Simulation summary

At the DFT-r2SCAN level, a Zn atom (bonded to 4 O; 2.08 Å from the defect) at an O vacancy (charge +2; the missing O was bonded to 4 Zn; nearest metals Zn at 2.1 Å, Zn at 2.6 Å, Zn at 2.7 Å, Zn at 2.8 Å and Zn at 3.4 Å) in amorphous Ga-Zn oxide (Ga:Zn = 1:5) (remark: not checked against measurements; a learned potential made the glass; without the cell's charged background, about 0.2 eV higher per unit of positive charge; with the core hole its sign may differ) shows an initial-state Zn 1s core-level binding energy shift relative to the Zn average in the defect-free film of 0.33 eV and a Zn 1s binding energy shift in the initial-state approximation, relative to the same atom without the defect of 0.58 eV. At the DFT-r2SCAN level, a Zn atom (bonded to 5 O; 3.54 Å from the defect) at an O vacancy with one H 2.7 Å away (charge -1; as H on metal; the missing O was bonded to 1 In and 3 Zn; the metals nearest to the vacant site are In at 1.4 Å, Zn at 2.2 Å, Zn at 2.4 Å, Zn at 3.0 Å and In at 3.2 Å) in amorphous form of InGaZnO₄ (remark: not checked against measurements; a learned potential made the glass; metals trap two of the electrons, and in HSE06 such forms are almost never as stable as charge +1; includes a lasting rearrangement of the glass; without the cell's charged background, about 0.2 eV higher per unit of positive charge; with the core hole its sign may differ) shows an initial-state Zn 1s core-level binding energy shift relative to the Zn average in the defect-free film of 0.19 eV and a Zn 1s binding energy shift in the initial-state approximation, relative to the same atom without the defect of -0.07 eV. At the DFT-r2SCAN level, a Zn atom (bonded to 4 O; 3.99 Å from the defect) (the higher in shift of 2 such) at an O vacancy with one H 3.9 Å away (charge -1; as H on metal; the missing O was bonded to 1 In and 3 Zn; the metals nearest to the vacant site are Zn at 1.5 Å, Zn at 1.7 Å, Zn at 1.8 Å, Zn at 2.6 Å and Zn at 2.9 Å) in a-In-Zn-O (cation ratio In:Zn = 1:3) (remark: not checked against measurements; a learned potential made the glass; metals trap two of the electrons, and in HSE06 such forms are almost never as stable as charge +1; without the cell's charged background, about 0.2 eV higher per unit of positive charge; with the core hole its sign may differ) shows an initial-state Zn 1s core-level binding energy shift relative to the Zn average in the defect-free film of -0.11 eV and a Zn 1s binding energy shift in the initial-state approximation, relative to the same atom without the defect of 0.01 eV. At the DFT-r2SCAN level, a Zn atom (bonded to 4 O; 3.50 Å from the defect) at an O vacancy (charge 0; the missing O was bonded to 3 In; nearest metals In at 1.9 Å, In at 1.9 Å, In at 2.3 Å, Zn at 3.5 Å and Zn at 3.5 Å) in amorphous In-Ga-Zn-O (In:Ga:Zn = 3:1:2) (remark: not checked against measurements; a learned potential made the glass; with the core hole its sign may differ) shows an initial-state Zn 1s core-level binding energy shift relative to the Zn average in the defect-free film of 0.23 eV and a Zn 1s binding energy shift in the initial-state approximation, relative to the same atom without the defect of -0.06 eV.